binary-encounter-Bethe (BEB) theory on G0W0 levels//ωB97X-D3(BJ) run on gaseous CuCl(PF3), name: chloro(trifluorophosphine)copper (remark: not checked against measurements) finished: total electron ionization cross section at 100 eV = 12.3 Å², total electron ionization cross section at 200 eV = 11.2 Å², total electron ionization cross section at 500 eV = 7.49 Å², total electron ionization cross section at 1000 eV = 4.83 Å²